HSE06 on r2SCAN geometries run on glassy In2O3, O atom (bonded to 4 In; 2.36 Å from the defect) at an O vacancy (charge 0; the missing O was bonded to 4 In; nearest metals In at 1.7 Å, In at 2.0 Å, In at 2.3 Å, In at 2.7 Å and In at 3.4 Å) (remark: such values missed their lab check; a learned potential made the glass) finished: ¹⁷O NMR quadrupolar coupling parameter C_Q = 1.65 MHz
hybrid DFT (HSE06) run on hexagonal La2O3, V_O-Ge_La, charge 0, spin 1/2, on the O site with 4 La at a mean 2.39 Å, about Cs symmetry, nucleus: La with 7 O at 2.34 to 2.94 Å, 3.89 Å from the atom with the most spin, mean of 2 alike (remark: this charge is never the stable one; the isotropic part lacks core polarization) finished: ¹³⁹La Fermi contact hyperfine coupling = 7.86 MHz, axial component T of the ¹³⁹La A-tensor (A∥ = a_iso + 2T) = 2.47 MHz
DFT (PBEsol) run on S adatom on Ti(0001) (remark: not checked against measurements; the program warned about an electronic state) finished: adsorption energy relative to the free atom (negative = bound) = -7.059 eV
DFT (r2SCAN) run on wurtzite GaN, Li_Ga-Fe_Ga, charge -2, Cs symmetry, local vibrational mode: the 9th highest of 9, in a phonon gap finished: angle between the c axis and the displacement of the defect Li atom = 10 deg